Calculated properties

- monoclinic MnFeB8 (110) surface (P2/m), 7.5 Å thick film: LDA (remark: doubtful: it includes the strain energy of another functional's geometry) surface energy per unit area 2.14 J m⁻²
- orthorhombic AuPTeI (Pmc21): LAK average DOS within approximately ±0.4 eV of the Fermi level 0.475 states/eV per atom
- orthorhombic Sr2Pt2Cd (100) surface (Immm), 9.1 Å thick film: PBE average DOS within approximately ±0.2 eV of the Fermi level 0.466 states/eV per atom
- monoclinic In4AlAs5 (Cm), V_As (q = 0) defect (site 4 of 5), 30-site supercell, all Δμ = 0 relative to the elemental phases: PBE+D3 (remark: doubtful: it includes the strain energy of another functional's geometry) ΔEf 3.49 eV
- rock-salt HfN (Fm-3m), H_i (q = 0) defect, 32 atoms per supercell: PBEsol average DOS within approximately ±0.4 eV of the Fermi level 0.278 states/eV per atom
- Ga2InAsSb2 (I-4m2), (100) surface, 11.0 Å film: PBEsol work function φ 4.46 eV
- monoclinic Sn3SeTe2 (010) surface (C2/m), 13.1 Å thick film: LDA surface energy per unit area 0.38 J m⁻²
- Ge2SiC (P3m1), neutral Ge-on-Si antisite (next to 4 C), 32-atom cell: GFN1-xTB (tight binding) average DOS within approximately ±0.4 eV of the Fermi level 0.163 states/eV per atom
- orthorhombic Sc2InN3 (001) surface (Immm), 4.8 Å thick film: PBEsol work function φ 3.70 eV
- trigonal NaLiTa2O4 (P-3m1), Na_Ta (q = 0) defect, biaxial ε∥ = -0.8% on (0001), 32 atoms/cell: PBE average outward breathing displacement of the defect's nearest neighbours 0.054 Å, largest host-atom relaxation distance 0.088 Å
- orthorhombic RuCoNiSi6 (100) surface (Imm2), 7.6 Å thick film: PBE work function φ 4.84 eV
- hcp Sc (0001) surface, 15.3 Å thick film: PET-OMat-S (machine-learned potential) surface energy per unit area 1.07 J m⁻²